Calculated properties

r2SCAN meta-GGA run on Ga2AlInO6 (R3) finished: conduction-band effective mass = 0.28 m₀